amorphous phase of In-Ga-Zn-O with 2:1:3 cation stoichiometry, O atom (neighbours Ga at 1.83 Å (which has 3 O), Zn at 2.00 Å (5 O), Ga at 2.10 Å (5 O), Zn at 2.15 Å (5 O); 3.43 Å from the defect) at an O vacancy (charge +1; the missing O was bonded to 1 In, 1 Ga and 1 Zn; nearest metals Ga at 2.0 Å, Zn at 2.2 Å, In at 2.3 Å, In at 2.9 Å and Zn at 3.2 Å)
functional: DFT-r2SCAN
remark: a learned potential made the glass; this form is never the stable one in HSE06
net s spin on the atom (in its PAW sphere): 0.002 electrons
net p spin on the atom (in its PAW sphere): 0.049 electrons

gas-phase reaction SiF3(NEtMe) → SiHF3 + MeN=CHMe
functional: transition-state theory on ωB97M-V//PBE0-D3(BJ)
remark: not checked against measurements
log10 of the high-pressure rate constant in s⁻¹ (200 °C): -19.5
log10 of the high-pressure rate constant in s⁻¹ (300 °C): -13.8
log10 of the high-pressure rate constant in s⁻¹ (400 °C): -9.7

Hf0.5Zr0.5O2:Ba (9.38 cat%) in the monoclinic P21/c phase with compensating V_O on 4.69% of sites, fully relaxed Zr15Hf14Ba3O61 supercell, one special quasi-random structure
functional: DFT-r2SCAN
remark: not checked against measurements
calculated band gap (counting any defect levels): 4.14 eV

amorphous SiO2 with 4.1 OH/nm², reaction O-H* + Hf(OiPr)4 → O-Hf(OiPr)3* + iPrOH (Hf(OiPr)4 = tetraisopropoxohafnium) at a full inhibitor layer of (dimethylamino)trimethylsilane (bound by SiMe3(NMe2) + H* → SiC3H9* + C2H7N; 2.8 per nm²), less one molecule per cell,, 10 Pa gas pressure, 1.45 nm² cell
functional: transition-state theory on optB88-vdW//r2SCAN+rVV10
remark: not checked against measurements; crowded by its periodic images; from a constrained structure, not a true saddle; one patch of a glass that a learned potential made; the slab has a lower form; with estimated vibrations
log10 of the net rate per site in s⁻¹, ignoring competing reactions (150 °C): 4.1
log10 of the net rate per site in s⁻¹, ignoring competing reactions (250 °C): 4.0
log10 of the net rate per site in s⁻¹, ignoring competing reactions (350 °C): 3.4